## Ba2Ga4Te5Se3 (Pm)
DFT-r2SCAN results
ΔE_f: -1.06 eV/atom

## MgHg2Zn2Se5 (Imm2)
PET-OMAD-S (machine-learned potential) results
ΔE_f: -0.58 eV/atom